DFT results

| compound | symmetry | case | theory | remark | result |
|---|---|---|---|---|---|
| clean α-Al₂O₃(0001) | - | C atom (in C4H10AlO; bonded to 3 H and Al, and to Al of the surface) of reacted AlMe2(OiPr) (split into C4H10AlO (on Al and O) and CH3 (on Al)), coverage = 0.73/nm2 | HSE06 ΔSCF on r²SCAN+rVV10 geometries | not checked against measurements; other products may be lower | C 1s core-level shift (CLS) referenced to C coordinated by 3 H and Al in the free Al(CH3)2(OiPr) molecule 0.18 eV |
| the reaction CH4* → CH3* + H* on Si-terminated NbSi2(10-12) precovered with 7.8 CH3 per nm² | - | 1.53 nm² cell | harmonic transition-state theory on rev-vdW-DF2 | this method missed its lab check on clean surfaces' barriers; the surface itself rearranges; the layer rearranges into a higher form than its reference, and a lower one may exist; may include a further rebuilding of the surface | log10 of the backward rate constant in site⁻¹ s⁻¹ at 300 °C and unit coverages 6.3 |
| amorphous 5:1:6 indium-gallium-zinc oxide | - | Zn atom (with a share of the trapped electrons; neighbours O at 2.00, 2.24 and 2.26 Å; H at 1.67 Å; nearest metal Zn at 2.46 Å; 1.67 Å from the defect) at an O vacancy with one H 2.7 Å away (charge -1; as H on metal; the missing O was bonded to 1 In and 3 Zn; the metals nearest to the vacant site are Zn at 1.6 Å, Zn at 1.8 Å, In at 2.0 Å, Zn at 2.2 Å and Zn at 3.1 Å) | HSE06 ΔSCF on r²SCAN geometries | not checked against measurements; a learned potential made the glass; it may ionize in a larger cell; metals trap two of the electrons, and in HSE06 such forms are almost never as stable as charge +1; without the cell's charged background, about 0.2 eV higher per unit of positive charge | Zn 2p binding energy relative to the average for zinc in the defect-free film -0.46 eV |
| α-cristobalite SiO2(101) with 4.9 single silanols per nm² | - | Te atom (in C5H14OSbSiTe; bonded to Si and Sb) of the adsorbed product of the step O-Sb(OEt)2* + Te(SiMe3)2 → O-Sb(OEt)(Te(SiMe3))* + SiMe3(OEt) (earlier: Sb(OEt)3 binds at O-H and loses OEt as EtOH), coverage 0.61 per nm² | r²SCAN ΔSCF on r²SCAN+rVV10 geometries | its lab check passed, but had no case like this; its calibration, in a metal, may not carry over; the product may have lower forms; less sure, as electrons probably drifted into a level that the hole pulls down | BE(Te 3d5/2) relative to E_vac of the surface prior to adsorption (single-line experimental calibration) 578.55 eV |
| RhSi | Pnma | vacancy-assisted Zn migration, Si sublattice, paired with V_Si, lattice parameters b < a < c | optB86b-vdW on r²SCAN geometries | the same calculation in r2SCAN missed its lab check | diffusion activation energy at constant vacancy concentration 0.62 eV |
| rearranged form of amorphous InGaZnO4 with OH, then modified (added HF: 6.9 per nm²) | - | recoil ejection of GaF2 from the surface, kick along the outward normal to the group GaF2 as a whole, which has 2 Ga-O bonds to the surface and whose Ga lies 1.08 Å below the highest atom, 1.16 nm² cell at 0 K | PBEsol on r²SCAN geometries | not checked against measurements; a learned potential made the glass | frozen-geometry removal energy E_rem of neutral GaF₂ 6.82 eV |
| amorphous gallium-zinc oxide (1:5 Ga:Zn) | - | O atom (bonded to 1 Ga and 2 Zn at 1.83 to 2.00 Å), non-defective cell, melt-quench realization 7 | LAK on r²SCAN geometries | such values missed their lab check; a learned potential made the glass | nuclear quadrupole coupling constant C_Q of ¹⁷O -1.75 MHz |
| unfunctionalized (0001) face of hexagonal La₂O₃ | - | surface O atom (bonded to H and 3 La; 0.5 Å above the adsorbate-free surface's top heavy atom) beside reacted H2S (split into SH (on La) and H (on O)), coverage = 0.83/nm2 | HSE06 ΔSCF on r²SCAN+rVV10 geometries | its lab check passed, but had no case like this; other products may be lower; a little less sure, as it converged slowly | BE(O 1s) relative to E_vac of the surface prior to adsorption (single-line experimental calibration) 536.08 eV |